intermetallic Hf4RhCd (space group P4/mmm) was studied in PBEsol, where its computed band gap equals 0.00 eV. intermetallic SrCaAu2Zn (space group Imm2) was studied in PET-OMat-S (machine-learned potential), where its shear modulus (Hill average) equals 20.68 GPa, its Young's modulus (Hill average) equals 54.25 GPa, its Poisson's ratio (Hill average) equals 0.312, its longitudinal speed of sound in a polycrystal equals 3.128 km/s, its transverse speed of sound in a polycrystal equals 1.636 km/s and its elastic Debye temperature equals 185.8 K. Al4NPAs2 (space group Pm) (on the lattice of Ga4NPAs2) was studied in HSE06, where its computed smallest direct gap equals 0.387 eV. Within rev-vdW-DF2, Ca2PdSi (calcium palladium silicide) (space group Amm2) is found to have a density of states within about 0.2 eV of the Fermi level of 0.618 states/eV per atom and a mean Fermi velocity of 4.124 10⁵ m/s. Within LDA, Zr3SeS2 (space group R32) is found to have a formation energy of -1.77 eV per atom. Within PBE0, In3AlPAs3 (space group Cm) is found to have a computed band gap of 1.65 eV. Within PBEsol, ZnTe (space group P3m1) (remark: doubtful) is found to have a mean electronic relative permittivity of 8.915 and a long-wavelength refractive index (mean over directions) of 2.986. Experimentally, ZnTe (F-43m) has an electronic permittivity of 7.3 (optical dielectric constant). Experimentally, ZnTe (zincblende, F-43m) has a refractive index of 2.8 (at 1030 nm). Within HSE06, intermetallic CoCu2Sn2 (space group P3m1) (at 16 GPa) is found to have a lowest optical phonon at the zone centre (negative if imaginary) of 119.7 cm⁻¹. Within MACE-MPA-0+D3(BJ) (machine-learned potential), In3Ga5Se5S3 (space group P3m1) is found to have a shear modulus (Hill average) of 20.11 GPa, a Young's modulus (Hill average) of 50.28 GPa, an elastic constant C11 of 81.04 GPa, an elastic constant C12 of 27.21 GPa, an elastic constant C13 of 10.55 GPa and an elastic constant C33 of 54.07 GPa. Within MACE-MPA-0 (machine-learned potential), PbCdSnS3 (lead cadmium tin sulfide) (space group P3m1) is found to have a lowest optical phonon at the zone centre (negative if imaginary) of 44.81 cm⁻¹. Within PBEsol, intermetallic SrPd3Au2 (space group P6/mmm) is found to have a bulk modulus of 123 GPa. Within PET-OMat-S (machine-learned potential), MoSi2-type Cr2Al is found to have a lowest optical phonon at the zone centre (negative if imaginary) of 224.1 cm⁻¹. Within r2SCAN, intermetallic MnFe7 (space group Fm-3m) is found to have a lowest optical phonon at the zone centre (negative if imaginary) of 113.1 cm⁻¹. Within PET-MAD-S 1.6 (machine-learned potential), In3GaAlAs5 (indium gallium aluminum arsenide) (space group R3m) is found to have an elastic constant C44 of 26.96 GPa, a Poisson's ratio (Hill average) of 0.285, a Vickers hardness (empirical estimate) of 4.512 GPa, a longitudinal speed of sound in a polycrystal of 4.384 km/s, a transverse speed of sound in a polycrystal of 2.403 km/s and an elastic Debye temperature of 268.6 K. Within PET-OMAD-S+D3(BJ) (machine-learned potential), Al5AsSb4 (space group Imm2) is found to have a bulk modulus of 57 GPa. Within LDA (VWN), intermetallic HfPdCuIn (space group F-43m) is found to have a density of states within about 0.2 eV of the Fermi level of 0.394 states/eV per atom and a mean Fermi velocity of 5.146 10⁵ m/s.